compound  symmetry  case  functional  remark  result
ordered Ge₀.₅Si₀.₅S₂  I-4  Al substitutional on Ge (Al(Ge))  r2SCAN with HSE06 band edges  further charges may be stable  no. of unpaired electrons for defect charge +3 0.00; no. of unpaired electrons for defect charge 0 1; no. of unpaired electrons for defect charge -1 0.00
CaAgBi  P6₃mc  Bi monovacancy (V(Bi))  r2SCAN+rVV10 with HSE06 band edges  further charges may be stable  no. of unpaired electrons for defect charge 0 1
CuGa2AsSe2  I-4m2  Se vacancy  r2SCAN with HSE06 band edges  further charges may be stable  no. of unpaired electrons for defect charge 0 0.00; no. of unpaired electrons for defect charge -1 1; no. of unpaired electrons for defect charge -2 0.00
Pr₂MoB₂O₉  P-1  Nb substitutional on Mo (Nb(Mo))  r2SCAN with HSE06 band edges  -  no. of unpaired electrons for defect charge +2 1; no. of unpaired electrons for defect charge +1 0.00; no. of unpaired electrons for defect charge -1 0.00
La₄Si₂O₇Se₃  I4₁/amd  N substitutional on O (N(O)), 8e site (0, 0.25, 0.14)  r2SCAN with HSE06 band edges  -  no. of unpaired electrons for defect charge +1 0.00; no. of unpaired electrons for defect charge 0 1; no. of unpaired electrons for defect charge -1 0.00
SrMg₂Sb₂  P-3m1  Sb monovacancy (V(Sb))  r2SCAN+rVV10 with HSE06 band edges  further charges may be stable  no. of unpaired electrons for defect charge +2 1; no. of unpaired electrons for defect charge +1 0.00
MgB₉N  R-3m  N monovacancy (V(N))  r2SCAN with HSE06 band edges  further charges may be stable  no. of unpaired electrons for defect charge +1 0.00; no. of unpaired electrons for defect charge 0 1
Y₃Al₅O₁₂ garnet  -  Cr substitutional on Al (Cr(Al)), site at 0 0 0, multiplicity 16, Wyckoff letter a  r2SCAN with HSE06 band edges  -  no. of unpaired electrons for defect charge +3 0.00; no. of unpaired electrons for defect charge +2 1; no. of unpaired electrons for defect charge +1 2; no. of unpaired electrons for defect charge 0 3; no. of unpaired electrons for defect charge -1 4